WCo2 (Fd-3m) was studied in DFT (PBE), where its density of states within about 0.2 eV of the Fermi level equals 1.679 states/eV per atom, its spin polarisation near the Fermi level equals -14.84 % and its largest spin moment on one atom equals 0.370 μB.

W2MoGe3Si3 (Cm, monoclinic) ((001) biaxial strain, ε = +0.75%) was studied in DFT (PBE), where its density of states within about 0.2 eV of the Fermi level equals 0.156 states/eV per atom, its energy relative to the unstrained cell equals 2.149 meV/atom and its mean in-plane stress, positive in tension equals 3.260 GPa.

Within DFT (PBEsol), Ni3Cu3Sn2 (R-3m) (at 5 GPa) is found to have a density of states within about 0.2 eV of the Fermi level of 0.400 states/eV per atom.

TiNb (Pmmn) was studied in DFT (PBEsol), where its density of states within about 0.2 eV of the Fermi level equals 1.130 states/eV per atom.